gamma-MoC [P-6m2, #187] by BEEF-vdW -> density of states within about 0.2 eV of the Fermi level 0.219 states/eV per atom, mean Fermi velocity 5.486 10⁵ m/s
tetragonal NbO2 [I41/amd, #141], under biaxial strain of +3% in the (001) plane, other dimensions fixed by DFT (LDA) -> density of states within about 0.2 eV of the Fermi level 0.333 states/eV per atom
Ti6C [P-31m] by MS0 -> density of states within about 0.2 eV of the Fermi level 0.630 states/eV per atom
orthorhombic Zr3CP [Cmcm, #63] by r2SCAN+SOC -> density of states within about 0.2 eV of the Fermi level 0.390 states/eV per atom
monoclinic Ti5Fe [C2/m, #12] by DFT-r2SCAN -> density of states within about 0.2 eV of the Fermi level 1.195 states/eV per atom
Ba6MgLi [I4/mmm] by DFT-PBEsol -> density of states within about 0.2 eV of the Fermi level 1.544 states/eV per atom, shear modulus (Hill average) 7.57 GPa, Young's modulus (Hill average) 18.18 GPa, elastic constant C11 19.02 GPa, elastic constant C12 4.98 GPa, elastic constant C13 6.96 GPa
cubic CaLaAuCd [F-43m, #216] by HSEsol -> density of states within about 0.2 eV of the Fermi level 0.550 states/eV per atom, mean Fermi velocity 5.085 10⁵ m/s
Ge2Si2C [Imm2], at 12 GPa by r2SCAN+rVV10 -> density of states within about 0.2 eV of the Fermi level 0.081 states/eV per atom
orthorhombic ordered SrMn2Si1.5Ge0.5 [Amm2, #38], at p = 2 GPa by DFT-r2SCAN (remark: doubtful: the run may have ended in a false, metastable or unconverged electronic or spin state) -> density of states within about 0.2 eV of the Fermi level 0.530 states/eV per atom, spin polarisation near the Fermi level -19.94 %, largest spin moment on one atom 2.649 μB
cubic YbPt [Pm-3m, #221], +1.2% (111) biaxial strain by r2SCAN+rVV10 -> density of states within about 0.2 eV of the Fermi level 0.223 states/eV per atom, mean Fermi velocity 3.032 10⁵ m/s, energy relative to the unstrained cell 3.108 meV/atom, mean in-plane stress, positive in tension 2.076 GPa
PdCu2F5 [C2/m] by vdW-DF-cx (remark: doubtful: the average over energy may be far from the value at the Fermi level itself, and can even change the other way) -> density of states within about 0.2 eV of the Fermi level 0.413 states/eV per atom
tetragonal Ti5WCo4 [P4/mmm, #123], at p = 2.5 GPa by DFT-r2SCAN -> density of states within about 0.2 eV of the Fermi level 0.966 states/eV per atom
orthorhombic BaSrAu3Pb4As [Pmm2, #25] by DFT-HSE06 -> density of states within about 0.2 eV of the Fermi level 0.390 states/eV per atom
Ni4CuAl3 [P4/mmm] by BLYP -> density of states within about 0.2 eV of the Fermi level 0.496 states/eV per atom
Sc3As2Se [P-3m1] by DFT (LDA) -> density of states within about 0.2 eV of the Fermi level 0.301 states/eV per atom
W2N3 [P63/mmc], at 4.5 GPa by rVV10 -> density of states within about 0.2 eV of the Fermi level 0.394 states/eV per atom